Computed values

When the V_{In}-H_{i} complex in bixbyite indium sesquioxide (Ia-3) (charge -1, spin 1/2, on the In site with 6 O at a mean 2.19 Å, about C1 symmetry, nucleus: In with 6 O at 2.06 to 2.29 Å, 2.29 Å from the atom with the most spin) is calculated with DFT-HSE06 (remark: this charge is never the stable one; the sign means little, as η is near 1), the indium-115 quadrupole coupling constant eQV_zz/h is 199 MHz and the electric field gradient asymmetry parameter is 0.96.

When the Li_{Zn}-N_{O} complex in indium gallium zinc oxide (P2/m) (Ga and Zn ordered in rows, charge +3, spin 1/2, on the O site with 2 Ga and 2 Zn at a mean 1.99 Å, about C1 symmetry, nucleus: In with 6 O at 2.08 to 2.24 Å, 3.05 Å from the atom with the most spin) is calculated with DD-PBE0 on HSE06 geometries, the indium-115 quadrupole coupling constant eQV_zz/h is 155 MHz and the N↑ − N↓ in the atom's Voronoi cell is 0.004 electrons.